Simulation summary

formula & symmetry & method & theoretical VBM–CBM gap [eV] \\
\hline
Na$_2$HgPb & Cmcm & r2SCAN+rVV10 & 0.0 \\
Fe$_2$PtCu & P4/mmm & DFT (r2SCAN) & 0.0 \\
K$_2$ThSb$_2$ & P$\bar{3}$m1 & hybrid DFT (HSE06) & 1.2 \\
AlBrCl$_4$ & C2/c & hybrid DFT (HSE06) & 3.1 \\
MgPb$_2$P$_2$ & R$\bar{3}$m & DFT (r2SCAN) & 0.0 \\
PbCl2-type barium chlorobromide & - & r2SCAN+D3 & 5.0 \\
GaSeCl & P6$_3$mc & HSE06+D3 & 3.4 \\
bastnäsite-type yttrium fluoride carbonate & - & GW (G₀W₀@r2SCAN) & 8.1 \\
AlSi3As & Cc & DFT (PBE) & 0.6 \\
Hf8TiSi7O32 & I-42m & hybrid DFT (HSE06) & 6.1 \\
silver pertechnetate & Pmn2$_1$ & DFT (PBEsol) & 1.6 \\
SiI3 & R-3 & HSE06+D3 & 3.7 \\